First-principles data

[r2SCAN] Sc-substituted wurtzite GaN (33.3% of all cation sites) with substitution limited to every second c-plane cation layer, variable-cell relaxation to zero stress, Ga32Sc16N48 supercell (remark: not checked against measurements): static permittivity perpendicular to c (at fixed strain) = 11.02, static permittivity along c (at fixed strain) = 12.29
[r2SCAN+rVV10] wz-Ga0.75Sc0.25N with a cation-site Gd concentration of 8.33%, no applied stress, one SQS realization with cell contents Ga32Sc12Gd4N48 (remark: not checked against measurements): static permittivity perpendicular to c (at fixed strain) = 11.03, static permittivity along c (at fixed strain) = 14.01